First-principles data

According to transition-state theory on optB88-vdW//r2SCAN+rVV10 (no better than guessing on published processes), the initial uptake of MoO2Cl2 after the inhibitor butanethiol (100 Pa; a layer with a one-molecule gap in each cell wherever it stays) on amorphous WO3 with 4.1 OH per nm² (a model of tungsten's native oxide) versus amorphous HfO2 with 6.7 OH per nm² (precursor at 10 Pa) (remark: r2SCAN+rVV10 missed its lab check on sticking probabilities; first steps on ideal surfaces, not a film's selectivity; one patch of a glass that a learned potential made; the limits are for a further step that takes 1 s or no time; this approach missed its lab check on selectivity; uptake on oxidised W is rough) has a lower limit of log10 of the uptake rate on oxidized W over that on HfO2 at 250 °C of -2.3 and an upper limit of the common logarithm of the ratio of the uptake rate on oxidized tungsten to that on HfO2 at 250 °C of -0.5.